{"formula": "Au₄PrZn", "sg": "R3m", "xc": "r²SCAN", "remark": "4f moments left out", "magnetic moment [μB per atom]": 0.00}